Computed values

Calculations on a (10-1)-oriented surface of Ca3TeO6 (tricalcium tellurate) in P21/c (O-terminated, with O, O and Ca beneath) with r2SCAN yield an outward relaxation of surface O atoms relative to the slab center of -0.28 Å.
Calculations on a Ca2Au2Pb(201) slab in P4/mbm (Au-terminated, with Ca beneath) with r2SCAN yield an outward relaxation of surface Au atoms relative to the slab center of -0.36 Å.
With r2SCAN, we obtain for an AgCuInF6(110) slab in C2/c (terminated by CuF2 (out of CuInF3), with F, InF (out of CuInF3) and Ag2F4 beneath) an outward relaxation of surface Cu atoms relative to the slab center of -0.38 Å.
With r2SCAN, we obtain for a Cu2Mg7O9(1-21) slab in P-1 (terminated by 2 O, with Cu2Mg7O5 beneath) an outward relaxation of surface O atoms relative to the slab center of 0.06 Å.
With r2SCAN, we obtain for a (001)-oriented surface of La(H2PO2)3 (lanthanum phosphinate) in P-1 (O-terminated, with H2P and H beneath) an outward relaxation of surface O atoms relative to the slab center of -1.40 Å.
Calculations on a (11-26)-oriented surface of Mn2S3 (dimanganese trisulfide) in R-3 (terminated by 3 S, with 4 Mn beneath) with r2SCAN yield an outward relaxation of surface S atoms relative to the slab center of -0.04 Å.
With r2SCAN, we obtain for the (100) surface of Mg4CdS5 in I-4m2 (ending in Mg4CdS5 over Mg4CdS5) an outward relaxation of surface Cd atoms relative to the slab center of -0.42 Å and an outward relaxation of surface Mg atoms relative to the slab center of -0.36 Å.
With r2SCAN, we obtain for the (010) surface of LaNiGe2 in Cmcm (ending in Ge over La) an outward relaxation of surface Ge atoms relative to the slab center of -0.16 Å.
With r2SCAN, we obtain for a Ca4ZrN4(01-1) slab in P-1 (Ca-terminated, with N and Ca beneath) an outward relaxation of surface Ca atoms relative to the slab center of -0.02 Å.
With r2SCAN, we obtain for a (100)-oriented surface of Pd2Si (dipalladium silicide) in P4/nmm (Pd2Si-terminated, with Pd2Si beneath) an outward relaxation of surface Si atoms relative to the slab center of -0.11 Å.
With r2SCAN+rVV10, we obtain for the (1-11) surface of C18H20CuN4O6 in P-1 (ending in H over OH4) an outward relaxation of surface H atoms relative to the slab center of 0.53 Å.
Calculations on a HfCoP(210) slab in Pnma (P-terminated, with Hf beneath) with r2SCAN yield an outward relaxation of surface P atoms relative to the slab center of 0.01 Å.
With r2SCAN, we obtain for a Ca5Pt3(110) slab in I4/mcm (terminated by a half layer of Ca2Pt2, with 2 Ca beneath) an outward relaxation of surface Ca atoms relative to the slab center of -0.04 Å and an outward relaxation of surface Pt atoms relative to the slab center of -0.43 Å.
With r2SCAN, we obtain for the (111) surface of TaH2 in Fm-3m (ending in H over Ta) an outward relaxation of surface H atoms relative to the slab center of 0.10 Å.
Calculations on a (110)-oriented surface of MgCr2O4 (magnesium chromite) in Fd-3m (terminated by a half layer of O, with a half layer of Cr, a half layer of O and MgCrO2 beneath) with r2SCAN+U yield an outward relaxation of surface O atoms relative to the slab center of -0.04 Å.
With r2SCAN, we obtain for a HgZnS2(010) slab in Pmc21 (HgS-terminated, with Zn beneath) an outward relaxation of surface S atoms relative to the slab center of 0.17 Å and an outward relaxation of surface Hg atoms relative to the slab center of -0.55 Å.
With r2SCAN+rVV10, we obtain for a (001)-oriented surface of LaSe2 (lanthanum diselenide) in P21/c (LaSe2-terminated, with LaSe2, LaSe2, LaSe2 and LaSe beneath) an outward relaxation of surface La atoms relative to the slab center of -0.32 Å.
With r2SCAN, we obtain for a Ca2GaNbO6(111) slab in C2/m (terminated by a half layer of O, with a half layer of O and O beneath) an outward relaxation of surface O atoms relative to the slab center of -0.14 Å.
Calculations on a Zn2AlO2N(100) slab in Cmc21 (ZnO-terminated, with AlN beneath) with r2SCAN yield an outward relaxation of surface O atoms relative to the slab center of -0.02 Å and an outward relaxation of surface Zn atoms relative to the slab center of -0.22 Å.
With r2SCAN, we obtain for an Y5Al4(001) slab in C2/m (terminated by a half layer of Y, with Al beneath) an outward relaxation of surface Y atoms relative to the slab center of -0.10 Å.
Calculations on a β-AgCuPO4(001) slab (Cu-terminated, with 2 O beneath) with r2SCAN yield an outward relaxation of surface Cu atoms relative to the slab center of -0.72 Å.
Calculations on the (001) surface of Sr2Pb2EuCu3O8 in P4/mmm (ending in half a plane of Cu over PbO) with r2SCAN yield an outward relaxation of surface Cu atoms relative to the slab center of -0.93 Å.
Calculations on a LaNi2Al3(111) slab in Cmcm (NiAl2-terminated, with Al beneath) with r2SCAN yield an outward relaxation of surface Ni atoms relative to the slab center of -0.11 Å and an outward relaxation of surface Al atoms relative to the slab center of -0.01 Å.
With r2SCAN, we obtain for a scheelite lanthanum orthoniobate(112) slab (O-terminated, with 2 O beneath) an outward relaxation of surface O atoms relative to the slab center of -0.16 Å.